compound & symmetry & case & method & remark & result \\
\hline
F/HfN(100) with 29.4 F atoms nm⁻² adsorbed on the originally clean surface & - & reaction 1/2 F2(g) → F(surface), 0.81 nm² supercell & RPBE//r2SCAN+rVV10 & not checked against measurements; a rebuilt layer, which a real surface needn't reach; the slab may be too thin & ΔE$_r$ averaged over coverage from 0 to this value -3.82 eV; average ΔE of reaction over the coverage range from 19.6 per nm² to the present coverage -2.64 eV \\
elementary step CH$_3$CH(CH$_3$)OH* → CH$_3$CH(CH$_3$)O* + H* on CO-covered Ru(0001) with 9.8 preadsorbed CO per nm² & - & supercell area of 1.02 nm² & harmonic transition-state theory on RPBE//rev-vdW-DF2 & the barrier may be too high, as the path starts above the reactants' lowest state; any barrier to entering the layer is left out; may be too fast, as any rise to the separated fragments isn't counted & log10(reaction probability per collision from the gas) at 300 °C, site blocking by the layer ignored -20.0 \\
alpha-Al2O3 & R-3c & interstitial Co, charge +2, spin 3/2, about Ci symmetry, nucleus: Al with 6 O at 1.83 to 2.03 Å, 3.7 Å from the atom with the most spin, mean of 2 alike & HSE06 hybrid DFT & the isotropic part lacks core polarization & ²⁷Al isotropic hyperfine coupling constant 1.07 MHz; b(²⁷Al) = (A$_∥$ − A$_{iso}$)/2 0.48 MHz \\
Ni(CH2CHCH2)Cp adsorbed on Ni-terminated δ-Ni2Si(100) (axes b < a < c) precovered with 5.7 CH3 per nm² & - & supercell area of 1.05 nm² & r2SCAN+rVV10//rev-vdW-DF2 & the same calculation in rev-vdW-DF2 missed its lab check on clean surfaces; it binds differently on the clean surface & E$_{ads}$ − E$_{ads}$(clean surface), positive if weaker 2.77 eV \\
CF$_2$ on GaN(10$\bar{1}$0) where each outermost Ga holds one OH and each outermost N holds one H & - & adsorbed as the whole molecule, 1.01 per square nanometre & r2SCAN+rVV10 & at best metastable, as a reacted form is lower in r2SCAN+rVV10; a bond of the surface opens & energy cost of deforming the surface to its adsorbed geometry 2.76 eV; distortion energy of the adsorbate, E$_{dist}$,ads 0.29 eV; interaction energy between the distorted adsorbate and distorted surface -4.22 eV; nonlocal correlation contribution to the adsorption energy (dispersion) -0.26 eV; adsorption ΔZPE 0.12 eV; maximum adsorbate vibrational wavenumber (harmonic approximation) 1209 1/cm \\
Cu & Fm-3m & cleavage through a sheet of Sn on Cu sites in the (111) plane, 2.01 Sn per nm² or 1 per 9 primitive cells of the plane, neutral cell, cut between atomic planes 2.06 Å apart, with Sn in the crystal before cleaving & r2SCAN meta-GGA & - & Sn Bader charge 0.38 e; closest Sn-Cu contact 2.586 Å; sheet-normal dilatation 0.12 Å \\
polar Pca2₁ HfO$_2$ containing Lu on 6.25% of cation sites together with compensating O-site vacancies on 1.56% of O sites & - & (111) film, -2% biaxial strain, one Hf$_{30}$Lu$_2$O$_{63}$ SQS & DFT-LDA & not checked against measurements & ε$_r$^S (static, mean) 20.1; ε$_{zz}$^S (static, z along the film normal) 20.9; average high-frequency dielectric constant ε$_∞$ 5.11; clamped static relative permittivity along a (long axis) 17.9; ε$_b$ at fixed strain (static) 21.5; κ along the polar axis c (static, fixed strain) 20.8 \\
WSe$_2$ & - & primary W recoil, 2H polytype, 6-fold Se-coordinated, 150-atom supercell at 0 K, r2SCAN+rVV10 lattice constants, recoil along [-1 0.5 0.5 0.29], 24° from the nearest bond direction, impact parameter 1.0 Å to the Se atom 2.3 Å ahead & r2SCAN molecular dynamics & - & peak kinetic energy of any non-PKA atom (29.7 eV recoil) 12.5 eV; peak kinetic energy of any non-PKA atom (32.6 eV recoil) 13.8 eV; peak kinetic energy of any non-PKA atom (35.7 eV recoil) 15.1 eV \\
non-crystalline In–Ga–Zn oxide with [In]:[Ga]:[Zn] = 3:2:1 & - & In atom (bonded to 4 O at 2.04 to 2.12 Å), undefected host, quenched structure no. 5 & r2SCAN with semicore states & such values missed their lab check, which had only other elements; a learned potential made the glass & C_Q(¹¹⁵In) -258 MHz \\
Q³ α-cristobalite SiO$_2$(101) surface (4.9 SiOH nm⁻²) & - & band of the Ga-O stretch of OH bonded to Ga (one mode per cell) at the reacting site after the step Ga-O-H* + HfCl4 → Ga-O-HfCl3* + HCl (earlier: GaMe3 binds at O-H and loses Me as CH4, then H2O replaces the grafted group's Me with OH, releasing CH4 (twice)), 1.6 nm² surface cell & rev-vdW-DF2 & not checked against measurements; the product may have lower forms; less sure, as it couples to atoms that were held & IR intensity per cell with the field normal to the surface 5.7 km/mol \\
Cl-terminated Si(100)-(2×1), one Cl per dimer atom & - & etch step (*Ge)2(*GeCl)SiCl + Cl(g) → (*Ge)(*GeCl)SiCl2 + *Ge• (Cl• breaking the Si-Ge back bond, from the Si side; Ge in place of three of the site's Si neighbours), 1.18 nm² supercell & HSE06-D3(BJ)//r2SCAN+rVV10 & this method missed its lab check on barriers; its electronic state is in doubt; semilocal DFT tends to lower or remove radicals' barriers; the saddle covers only part of the step; the saddle may be that of another motion & E$_a$,rev 0.78 eV \\
amorphous gallium zinc oxide with an atomic Ga:Zn ratio of 5:1 & - & O atom (bonded to 3 Ga; 3.74 Å from the defect) at interstitial H (charge -1; as a hydroxyl; nearest metals Zn at 2.5 Å, Ga at 2.5 Å, Ga at 2.5 Å, Ga at 2.6 Å and Ga at 2.8 Å) & HSE06 on r2SCAN geometries & such values missed their lab check; a learned potential made the glass; metals trap two of the electrons; includes a lasting rearrangement of the glass & C_Q(¹⁷O) 5.73 MHz \\
a single Cr adatom at a B step (with a triangular microfacet) of Rh(111) & - & - & DFT (PBEsol) & - & relative energy of the lower-edge step site (terrace = 0) -0.781 eV \\
Ti(CH3CH(CH3)O)4 adsorbed on Si-terminated C54-TiSi2(111) precovered with 7.7 CH3 per nm² & - & 1.82 nm² cell & optB88-vdW//rev-vdW-DF2 & the same calculation in rev-vdW-DF2 missed its lab check on clean surfaces; the surface itself rearranges; an adsorbed state may be short-lived; the clean surface was searched harder than the layer; it binds differently on the clean surface & E$_{ads}$ − E$_{ads}$(clean surface), positive if weaker 1.01 eV \\
cubic ZnTe & #216 & $\mathrm{Sb_{Zn}}$, minimum-energy configuration at every charge state & DD-r2SCAN & not checked against measurements & isotropic elastic dipole in charge state +1 with the Fermi level at the VBM (positive for lattice expansion) 9.2 eV \\
amorphous Ta2O5 with 4.7 OH per nm² & - & etch step HBr(g) → Br (held as an anion, near the surface but with no covalent bond to it) + H (on 1 O) (HBr splitting its H-Br bond, starting over Ta and O), 1.27 nm² cell & HSE06-D3(BJ)//r2SCAN+rVV10 & one patch of a glass that a learned potential made; the surface is metastable, as it has a lower form & calculated thin-slab bandgap (before the etch step, surface states included) 4.80 eV; highest occupied level of the slab relative to the vacuum level before reaction -7.42 eV; slab conduction band minimum (CBM) including surface states, relative to vacuum, before reaction -2.62 eV; calculated E$_g$ of the thin slab with adsorbed products, surface states included 3.96 eV \\
4H-SiC & - & $\mathrm{Mg_{Si}}$-$\mathrm{S_{C}}$ complex, 4H polytype, charge +1, spin 1/2, on the quasi-cubic site of C and the quasi-cubic site of Si, about C1 symmetry, nucleus: Si with 4 C at 1.85 to 1.90 Å, 1.85 Å from the atom with the most spin & r2SCAN on HSE06 geometries & - & net spin within the atom's Voronoi cell -0.001 electrons \\
gas-phase ligand exchange Ir(CH2CHCHCH2)Cp + AlCl3 → Ir(CH2CHCHCH2)Cl + AlCpCl2 & - & - & ωB97M-V//ωB97X-D3(BJ) & - & transmission coefficient κ (Eckart tunneling, highest TS, 100 °C) 1; transmission coefficient κ (Eckart tunneling, highest TS, 200 °C) 1; transmission coefficient κ (Eckart tunneling, highest TS, 300 °C) 1; transmission coefficient κ (Eckart tunneling, highest TS, 400 °C) 1 \\
(001)-(2×1) surface of Ge, clean away from the reaction site & - & reaction GeH3* → GeH2* + H* (decomposition of an adsorbed fragment; the group's H moves to a surface Ge atom that is three or more bonds from its site) at the two atoms of one dimer (Ge-GeH3 and Ge-H), 2.56 nm² supercell & r2SCAN+rVV10 & not checked against measurements & ΔE$_{rxn}$ 0.51 eV; reaction energy for forming the product at the most favorable site found -0.41 eV \\
HCl-assisted H$_2$O$_2$ oxidation of the Si–H bond in Si(SiH$_3$)$_2$(OH)-H in water (Si cluster model) & - & multi-step oxidation pathway, 3 extra explicit waters, 1 mol L⁻¹ pre-associated etchant & r2SCAN-D4/SMD//B3LYP-D4 & this method missed its lab check; the change with temperature is unreliable & log10 of the Eyring rate constant per bond (s⁻¹) at 80 °C and 1 M preassociated etchant 1.2 \\
monoclinic HfO2 & P21/c & C on O's site next to La on Hf's site, charge -2, spin 1/2, on the O site with 4 Hf at a mean 2.20 Å, about C1 symmetry, nucleus: O with 2 Hf at 1.97 to 2.05 Å and 1 La at 2.27 Å, 4.43 Å from the atom with the most spin & DD-PBE0 on HSE06 geometries & - & a$_{iso}$(¹⁷O) -10.2 MHz; anisotropic ¹⁷O hyperfine coupling constant b (A∥ = a + 2b) -2.15 MHz; ¹⁷O NQCC 1.61 MHz; net spin within the atom's Voronoi cell 0.013 electrons \\
glassy Al$_3$O$_3$N & - & reaction Al-N + H2 → Al-H + H-N of one molecule with one Al-N bond, single typical site, bond length 1.97 Å, target Al coordination: 3 O and 2 N, leaving N coordination: 4 Al, angles to the bond at N: 88°, 98°, 124° & r2SCAN+rVV10 & barely checked against measurements; a learned potential made the glass; other bonds change too; probably about 0.2 eV too low, to judge by coupled cluster on molecules; the search is unsure in glasses with a metal & energy of the transition state with respect to the separated reactants (free molecule and glass) 2.65 eV; activation barrier ΔE‡ referenced to the molecule's most stable precursor state at the bond 1.70 eV \\
an O vacancy with added 2 H near the interface of HfO2/SiO2 on Si0.75Ge0.25(001) strained to Si & - & 2.8 Å into the amorphous SiO2 from interface 1, the upper (001) face of Si0.75Ge0.25 against SiO2 & r2SCAN meta-GGA & one site in one model; not checked against measurements & binding energy (positive if bound) relative to 2 separate atoms of interstitial H 1.2 Å into the amorphous SiO2 (Fermi level at the VBM of Si0.75Ge0.25) 2.58 eV; binding energy (positive if bound) relative to 2 separate atoms of interstitial H 1.2 Å into the amorphous SiO2 (Fermi level at mid-gap of Si0.75Ge0.25) 2.01 eV; binding energy (positive if bound) relative to 2 separate atoms of interstitial H 1.2 Å into the amorphous SiO2 (Fermi level at the CBM of Si0.75Ge0.25) 1.44 eV \\
O vacancy with added H and OH near the interface of nitrided SiO2 on the polar faces of 4H-SiC & - & 0.9 Å into the amorphous SiO$_2$ from interface 1, the Si face, (0001), of 4H-SiC against nitrided SiO$_2$ & HISS & one site in one model; shallow levels aren't counted; a lower structure may be missing & thermodynamically stable charge state with E$_F$ at the 4H-SiC valence band maximum 2 e; equilibrium defect charge with E$_F$ aligned to the bottom of the conduction band of 4H-SiC 0.00 e \\